compound, space group, method, incompressibility [GPa]
Sr2Y3O3N2, I4/mmm, r²SCAN+rVV10, 132